Computed values

With DLPNO-CCSD(T)/CBS//B3LYP-D4 plus ωB97M-V/SMD solvation, we obtain for NH3-induced Si–F bond rupture in SiF3-F in aqueous media (with 3 extra explicit water molecules and 1 M etchant, via an associative route) (remark: this method missed its lab check) a ΔG of the reactant complex vs. separated reactants (25 °C) of 32.6 kJ/mol, a free energy of intermediate 1 (adduct) at 25 °C with respect to the separated reactants of -55.6 kJ/mol, a relative Gibbs energy of TS2 (2 H transfers, 25 °C, separated reactants = 0) of 1.4 kJ/mol, a ΔG of the second intermediate vs. separated reactants (adduct, 25 °C) of -2.5 kJ/mol, a Gibbs energy of the third activated complex (Si-N bond forming) minus the summed Gibbs energies of the individual reactants at 25 °C of 18.0 kJ/mol and a free energy of adduct intermediate IM3 with respect to the isolated reactants at 25 °C of -38.9 kJ/mol.

Calculations on Hf–O bond cleavage in Hf(OH)3-OHf(OH)3 (a cluster model of HfO2) by H2SO4 in aqueous solution (reactants plus 3 explicit H2O, preformed etchant complex conc. 1 M, incoming group attaches to the metal first) with ωB97M-V/SMD//B3LYP-D4 (remark: this method missed its lab check; includes the metal's uptake of water; the metal may hold too few waters; forms with a further bridge, which can be much lower, were left out) yield a ΔG of the reactant complex vs. separated reactants (25 °C) of -143.1 kJ/mol, a Gibbs energy of activation Δ‡G for TS1 measured from the isolated reactants (formation of the Hf-O bond, 25 °C) of -119.5 kJ/mol, a relative free energy ΔG of IM1 at 25 °C (bond still intact, new ligand other than water at the metal centre, separated reactants taken as zero) of -185.3 kJ/mol, a ΔG(IM2) relative to isolated reactants (bond unbroken, new metal-bound group other than H₂O, T = 25 °C) of -135.2 kJ/mol, a Gibbs energy ΔG of the Hf–O bond-breaking transition state TS3 at 25 °C referenced to infinitely separated reactants of -126.7 kJ/mol and a Gibbs free energy of the product complex relative to the separated reactants at 25 °C of -165.4 kJ/mol.

Calculations on NH2O⁻-mediated cleavage of the Si-O bond of Si(OH)3-OH in water (with 3 extra explicit water molecules and 1 M etchant, via an associative route) with DLPNO-CCSD(T)/CBS//B3LYP-D4 plus ωB97M-V/SMD solvation (remark: this method missed its lab check) yield a ΔG of the reactant complex vs. separated reactants (25 °C) of -30.3 kJ/mol, a Gibbs energy of activation Δ‡G for TS1 measured from the isolated reactants (formation of the Si-O bond, 25 °C) of 16.1 kJ/mol, a ΔG(INT) vs. separated reactants (adduct, 25 °C) of 3.3 kJ/mol, a Gibbs free energy of TS2 (Si–O bond cleavage) relative to the separated reactants at 25 °C of 44.6 kJ/mol and a Gibbs free energy of the product complex relative to the separated reactants at 25 °C of -8.6 kJ/mol.

With ωB97M-V/C-PCM//B3LYP-D4, we obtain for H3O⁺-mediated Si–N hydrolysis in the SiN_x cluster model Si(NH2)2F-N(SiH3)2 in aqueous acid (with 3 extra explicit water molecules and 1 M etchant, via an associative route) (remark: this method missed its lab check) a ΔG of the reactant complex vs. separated reactants (25 °C) of 7.9 kJ/mol, a Gibbs energy of activation Δ‡G for TS1 measured from the isolated reactants (formation of the Si-O bond, 25 °C) of 16.9 kJ/mol, a free energy of intermediate 1 (adduct) at 25 °C with respect to the separated reactants of -4.8 kJ/mol, a G_rel of the 2nd TS (H transfer, 25 °C, reference: reactants at infinite separation) of 8.3 kJ/mol, a ΔG of the second intermediate vs. separated reactants (adduct, 25 °C) of 10.6 kJ/mol and a free energy of adduct intermediate IM3 with respect to the isolated reactants at 25 °C of -61.3 kJ/mol.

Calculations on the aqueous cleavage of the Si-Si bond of Si(NH2)3-SiH3 (a cluster model of silicon-rich nitride) by HF (with 3 extra explicit water molecules and 1 M etchant, via an associative route) with PBE0-D3(BJ)/SMD//B3LYP-D4 (remark: this method missed its lab check) yield a ΔG of the reactant complex vs. separated reactants (25 °C) of -1.8 kJ/mol, a Gibbs energy of activation Δ‡G for TS1 measured from the isolated reactants (formation of the Si-O bond, 25 °C) of 24.7 kJ/mol, a free energy of intermediate 1 (adduct) at 25 °C with respect to the separated reactants of -1.8 kJ/mol, a relative Gibbs energy of TS2 (2 H transfers, 25 °C, separated reactants = 0) of 10.3 kJ/mol, a ΔG of the second intermediate vs. separated reactants (adduct, 25 °C) of -9.1 kJ/mol and a relative free energy of TS3 (2 H transfers, 25 °C, isolated reactants = 0) of -2.6 kJ/mol.

Calculations on Si–H bond scission by HF(aq) in the Si(SiH3)(SnH3)(OH)–H cluster model of SiGeSn (with 3 extra explicit water molecules and 1 M etchant, via an associative route) with PBE0-D3(BJ)/SMD//B3LYP-D4 (remark: this method missed its lab check) yield a ΔG of the reactant complex vs. separated reactants (25 °C) of 13.0 kJ/mol, a ΔG_TS1 vs. isolated reactants (Si–F bond making plus 2 H transfers, T = 25 °C) of 58.2 kJ/mol, a ΔG(INT) vs. separated reactants (adduct, 25 °C) of 40.7 kJ/mol, a free energy of the second transition state (Si–H bond breaking and hydrogen transfer) with respect to the isolated reactants at 25 °C of 60.5 kJ/mol and a Gibbs free energy of the product complex relative to the separated reactants at 25 °C of -61.1 kJ/mol.

Calculations on the aqueous cleavage of the Sn-O bond of Sn(OH)3-OZn(OH)(H2O)2 (a cluster model of an oxide of In, Ga, Zn or Sn, such as IGZO or ITO) by water (3 extra explicit H2O, pure water, hydrolysis reaction) with r2SCAN-D4/SMD//B3LYP-D4 (remark: this method missed its lab check; includes the metal's uptake of water; the metal may hold too few waters; forms with a further bridge, which can be much lower, were left out) yield a ΔG of the reactant complex vs. separated reactants (25 °C) of -114.2 kJ/mol, a ΔGTS relative to the free reactants for Sn–O bond scission at 25 °C of -60.6 kJ/mol and a Gibbs free energy of the product complex relative to the separated reactants at 25 °C of -69.0 kJ/mol.

Calculations on the aqueous cleavage of the Ge-Si bond of Ge(SiH3)2(OH)-SiH3 (a cluster model of SiGe) by OH⁻ (3 further explicit waters, etchant at 1 mol/L, direct path with no adduct) with ωB97M-V/SMD//B3LYP-D4 (remark: this method missed its lab check) yield a ΔG of the reactant complex vs. separated reactants (25 °C) of 10.6 kJ/mol, a relative free energy of the post-cleavage intermediate carrying a new group on its center (25 °C, sum of isolated reactants set to zero) of 76.9 kJ/mol, a G_rel of the 2nd TS (H transfer, 25 °C, reference: reactants at infinite separation) of 87.4 kJ/mol and a Gibbs free energy of the product complex relative to the separated reactants at 25 °C of 4.3 kJ/mol.

Calculations on the aqueous cleavage of the Si-Si bond of SiH(OSiH3)2-SiH3 (a cluster model of silicon's native oxide) by F⁻ (with 3 extra explicit water molecules and 1 M etchant, via an associative route) with LC-ωPBE-D3(BJ)/SMD//B3LYP-D4 (remark: this method missed its lab check) yield a ΔG of the reactant complex vs. separated reactants (25 °C) of 40.8 kJ/mol, a Gibbs energy of activation Δ‡G for TS1 measured from the isolated reactants (formation of the Si-F bond, 25 °C) of 47.5 kJ/mol, a free energy of intermediate 1 (adduct) at 25 °C with respect to the separated reactants of 32.1 kJ/mol, a relative Gibbs energy ΔG of INT2 (bond cleaved, incoming group bound to the central atom, 25 °C, separated reactants as zero) of 61.1 kJ/mol, a Gibbs energy of the third activated complex (Si-O bond forming) minus the summed Gibbs energies of the individual reactants at 25 °C of 75.6 kJ/mol and a Gibbs free energy change ΔG from the free reactants to the 3rd intermediate (bond broken, central atom bearing a new group) at 25 °C of 72.5 kJ/mol.

Calculations on the aqueous cleavage of the Zn-O bond of Zn(OH)(H2O)2-OGa(OH)2(H2O) (a cluster model of an oxide of In, Ga, Zn or Sn, such as IGZO or ITO) by HF (3 further explicit waters, etchant at 1 mol/L, a path on which the metal first binds the new group) with ωB97M-V/SMD//B3LYP-D4 (remark: this method missed its lab check; includes the metal's uptake of water; the metal may hold too few waters; forms with a further bridge, which can be much lower, were left out) yield a ΔG of the reactant complex vs. separated reactants (25 °C) of -23.1 kJ/mol, a Gibbs energy of activation Δ‡G for TS1 measured from the isolated reactants (formation of the Zn-F bond, 25 °C) of -10.4 kJ/mol, a ΔG(INT) relative to isolated reactants (bond unbroken, new metal-bound group other than H₂O, T = 25 °C) of -31.7 kJ/mol, a Gibbs free energy of TS2 (Zn–O bond cleavage) relative to the separated reactants at 25 °C of -8.2 kJ/mol and a Gibbs free energy of the product complex relative to the separated reactants at 25 °C of -25.2 kJ/mol.

With LC-ωPBE-D3(BJ)/SMD//B3LYP-D4, we obtain for HO2⁻-mediated Ge–Ge bond oxidation of the Ge model cluster GeH(GeH3)F–GeH3 in water (explicit solvation by 3 extra waters, 1 molar etchant, oxidation in more than one elementary step) (remark: this method missed its lab check) a ΔG of the reactant complex vs. separated reactants (25 °C) of 21.9 kJ/mol, a ΔG(INT) vs. separated reactants (adduct, 25 °C) of -9.4 kJ/mol, a free energy of the second transition state (formation of the Ge-O bond with cleavage of the Ge-Ge and O-O bonds) with respect to the isolated reactants at 25 °C of 103.3 kJ/mol and a Gibbs free energy of the product complex relative to the separated reactants at 25 °C of -377.0 kJ/mol.

With DLPNO-CCSD(T)/CBS//B3LYP-D4 plus ωB97M-V/SMD solvation, we obtain for the aqueous-phase oxidation of SiH3-GeH3 (a model cluster for SiGe) with H2O2 at the Si-Ge bond (explicit solvation by 3 extra waters, 1 molar etchant, oxidation in more than one elementary step) (remark: this method missed its lab check) a ΔG of the reactant complex vs. separated reactants (25 °C) of 32.0 kJ/mol, a ΔG(INT) vs. separated reactants (adduct, 25 °C) of 117.2 kJ/mol, a relative Gibbs energy of TS2 at 25 °C (forming Ge–O, breaking Si–Ge and O–O, transferring H, separated reactants = 0) of 140.9 kJ/mol and a Gibbs free energy of the product complex relative to the separated reactants at 25 °C of -407.5 kJ/mol.

Calculations on the aqueous-phase reaction in which H2O2 oxidizes the Ge-H bond of a Ge(SiH3)3-H cluster used to model SiGe (extra explicit H2O: 3, etchant: 1 mol/L, mechanism: one-step oxidation) with PBE0-D3(BJ)/SMD//B3LYP-D4 (remark: this method missed its lab check) yield a ΔG of the reactant complex vs. separated reactants (25 °C) of 28.0 kJ/mol, a ΔG(separated reactants → TS) at 25 °C with Ge–O/H–O forming, Ge–H/O–O breaking and 4 H transferring of 125.0 kJ/mol and a Gibbs free energy of the product complex relative to the separated reactants at 25 °C of -328.5 kJ/mol.

With PBE0-D3(BJ)/SMD//B3LYP-D4, we obtain for the aqueous cleavage of the Si-H bond of SiH-H on an edge of a ten-atom cage cut from silicon and capped with H, as on a (100) face (a cluster model of silicon) by HF2⁻ (with 3 extra explicit water molecules and 1 M etchant, via an associative route) (remark: this method missed its lab check) a ΔG of the reactant complex vs. separated reactants (25 °C) of 30.9 kJ/mol, a ΔG(INT) vs. separated reactants (adduct, 25 °C) of 56.5 kJ/mol, a free energy of the second transition state (Si–H bond breaking and hydrogen transfer) with respect to the isolated reactants at 25 °C of 86.2 kJ/mol and a Gibbs free energy of the product complex relative to the separated reactants at 25 °C of -21.1 kJ/mol.

With PBE0-D3(BJ)/SMD//B3LYP-D4, we obtain for F⁻-induced scission of the Si-Cl bond of the halogen-etched Si model cluster Si(SiH3)3-Cl in water (with 3 extra explicit water molecules and 1 M etchant, via an associative route) (remark: this method missed its lab check) a ΔG of the reactant complex vs. separated reactants (25 °C) of 35.8 kJ/mol, a ΔG(INT) vs. separated reactants (adduct, 25 °C) of -12.2 kJ/mol and a Gibbs free energy of the product complex relative to the separated reactants at 25 °C of -24.1 kJ/mol.

With r2SCAN-D4/SMD//B3LYP-D4, we obtain for the aqueous-phase reaction of HF with SiH2(OSiH3)–OSiH3 (hydrogen silsesquioxane cluster model) that breaks the Si–O bond (with 3 extra explicit water molecules and 1 M etchant, via an associative route) (remark: this method missed its lab check) a ΔG of the reactant complex vs. separated reactants (25 °C) of 30.7 kJ/mol, a ΔG_TS1 vs. isolated reactants (Si–F bond making plus 2 H transfers, T = 25 °C) of 42.1 kJ/mol, a ΔG(INT) vs. separated reactants (adduct, 25 °C) of 39.1 kJ/mol, a ΔG(TS2, Si–O cleavage + 2 H transfers) vs. separated reactants at 25 °C of 36.9 kJ/mol and a Gibbs free energy of the product complex relative to the separated reactants at 25 °C of 26.1 kJ/mol.

With ωB97M-V/C-PCM//B3LYP-D4, we obtain for aqueous-phase Si–O bond scission by H3PO4 + H3O⁺ in the SiO2 model cluster Si(OH)3-OSiH3 (explicit solvation by 3 extra waters, 1 molar etchant in preassociated form, associative channel) (remark: this method missed its lab check) a ΔG of the reactant complex vs. separated reactants (25 °C) of 11.7 kJ/mol, a ΔG_TS1 vs. isolated reactants (Si–O bond making plus 2 H transfers, T = 25 °C) of 55.4 kJ/mol, a free energy of intermediate 1 (adduct) at 25 °C with respect to the separated reactants of 47.2 kJ/mol, a G_rel of the 2nd TS (H transfer, 25 °C, reference: reactants at infinite separation) of 79.3 kJ/mol, a ΔG of the second intermediate vs. separated reactants (adduct, 25 °C) of 60.1 kJ/mol and a Gibbs free energy change from the isolated reactants to the third transition state (coupled Si-O cleavage and H transfer) at 25 °C of 62.0 kJ/mol.

Calculations on the cleavage of the Si–N bond in the silicon nitride model cluster Si(NHSiH3)2F-NHSiH3 by aqueous HF2⁻ in the presence of NH4⁺ (explicit solvation by 3 extra waters, 1 molar etchant in preassociated form, associative channel) with r2SCAN-D4/SMD//B3LYP-D4 (remark: this method missed its lab check) yield a ΔG of the reactant complex vs. separated reactants (25 °C) of 25.8 kJ/mol, a Gibbs energy of activation Δ‡G for TS1 measured from the isolated reactants (formation of the Si-F bond, 25 °C) of 40.1 kJ/mol, a free energy of intermediate 1 (adduct) at 25 °C with respect to the separated reactants of 11.3 kJ/mol, a relative Gibbs energy of TS2 (2 H transfers, 25 °C, separated reactants = 0) of 16.9 kJ/mol, a ΔG of the second intermediate vs. separated reactants (adduct, 25 °C) of -5.0 kJ/mol and a Gibbs energy ΔG of the Si–N bond-breaking transition state TS3 at 25 °C referenced to infinitely separated reactants of 15.1 kJ/mol.

With PBE0-D3(BJ)/SMD//B3LYP-D4, we obtain for the aqueous cleavage of the Si-O bond of SiH-O at a corner of the cage Si4O6, whose other corners bear H (a cluster model of hydrogen silsesquioxane) by water (associative reaction in pure water with 3 more waters included explicitly) (remark: this method missed its lab check) a ΔG of the reactant complex vs. separated reactants (25 °C) of 25.6 kJ/mol, a free energy of intermediate 1 (adduct) at 25 °C with respect to the separated reactants of 21.2 kJ/mol, a ΔG of the second intermediate vs. separated reactants (adduct, 25 °C) of 46.6 kJ/mol and a Gibbs free energy of the product complex relative to the separated reactants at 25 °C of -62.1 kJ/mol.

Calculations on H2PO4⁻-promoted Si–O bond hydrolysis of the SiO2 cluster model Si(OSiH3)2(OH)-OSiH3 in water (with 3 extra explicit water molecules and 1 M etchant, via an associative route) with LC-ωPBE-D3(BJ)/SMD//B3LYP-D4 (remark: this method missed its lab check) yield a ΔG of the reactant complex vs. separated reactants (25 °C) of 13.4 kJ/mol, a Gibbs energy of activation Δ‡G for TS1 measured from the isolated reactants (formation of the Si-O bond, 25 °C) of 61.8 kJ/mol, a free energy of intermediate 1 (adduct) at 25 °C with respect to the separated reactants of 55.8 kJ/mol, a G_rel of the 2nd TS (H transfer, 25 °C, reference: reactants at infinite separation) of 54.0 kJ/mol, a ΔG of the second intermediate vs. separated reactants (adduct, 25 °C) of 48.8 kJ/mol and a free energy of adduct intermediate IM3 with respect to the isolated reactants at 25 °C of 56.6 kJ/mol.

With DLPNO-CCSD(T)/CBS//B3LYP-D4 plus ωB97M-V/SMD solvation, we obtain for neutral hydrolysis of the B-F bond of [BF3-F]⁻ in water (in neat water with 3 additional explicit waters, direct route without adduct formation) (remark: this method missed its lab check) a ΔG of the reactant complex vs. separated reactants (25 °C) of 20.1 kJ/mol, a free-energy barrier from the separated reactants for B–O bond formation and B–F bond cleavage at 25 °C of 136.4 kJ/mol and a Gibbs free energy of the product complex relative to the separated reactants at 25 °C of 46.4 kJ/mol.

With ωB97M-V/C-PCM//B3LYP-D4, we obtain for bond-breaking attack by aqueous HF, with H3O⁺ present, on the Sn–O bond of the Sn-silicate model cluster Sn(OH)3–OSi(OH)3 (reactants plus 3 explicit H2O, preformed etchant complex conc. 1 M, incoming group attaches to the metal first) (remark: this method missed its lab check; includes the metal's uptake of water; the metal may hold too few waters; forms with a further bridge, which can be much lower, were left out) a ΔG of the reactant complex vs. separated reactants (25 °C) of -76.4 kJ/mol, a Gibbs energy of activation Δ‡G for TS1 measured from the isolated reactants (formation of the Sn-F bond, 25 °C) of -30.3 kJ/mol, a relative free energy ΔG of IM1 at 25 °C (bond still intact, new ligand other than water at the metal centre, separated reactants taken as zero) of -109.9 kJ/mol, a ΔG(IM2) relative to isolated reactants (bond unbroken, new metal-bound group other than H₂O, T = 25 °C) of -72.2 kJ/mol, a Gibbs energy ΔG of the Sn–O bond-breaking transition state TS3 at 25 °C referenced to infinitely separated reactants of -19.7 kJ/mol and a Gibbs free energy of the product complex relative to the separated reactants at 25 °C of -75.0 kJ/mol.

Calculations on the rupture of the Ge–H bond in GeF3-H on reaction with F⁻ in aqueous medium (with 3 extra explicit water molecules and 1 M etchant, via an associative route) with ωB97M-V/SMD//B3LYP-D4 (remark: this method missed its lab check) yield a ΔG of the reactant complex vs. separated reactants (25 °C) of 32.9 kJ/mol, a ΔG(INT) vs. separated reactants (adduct, 25 °C) of -16.1 kJ/mol, a Gibbs energy of the second transition state relative to the separated reactants (Ge-F forms, Ge-H breaks and 3 H transfers, 25 °C) of 70.8 kJ/mol and a Gibbs free energy of the product complex relative to the separated reactants at 25 °C of -58.0 kJ/mol.

With LC-ωPBE-D3(BJ)/SMD//B3LYP-D4, we obtain for the aqueous-phase scission of the Si-C linkage by F⁻ in the Si(OSiH3)2(OH)-CH3 cluster representing a low-κ organosilicate dielectric (with 3 extra explicit water molecules and 1 M etchant, via an associative route) (remark: this method missed its lab check) a ΔG of the reactant complex vs. separated reactants (25 °C) of 32.8 kJ/mol, a Gibbs energy of activation Δ‡G for TS1 measured from the isolated reactants (formation of the Si-F bond, 25 °C) of 68.2 kJ/mol, a ΔG(INT) vs. separated reactants (adduct, 25 °C) of 55.9 kJ/mol, a ΔG of TS2 vs. separated reactants (Si–C cleavage + H transfer, 25 °C) of 184.7 kJ/mol and a Gibbs free energy of the product complex relative to the separated reactants at 25 °C of -45.7 kJ/mol.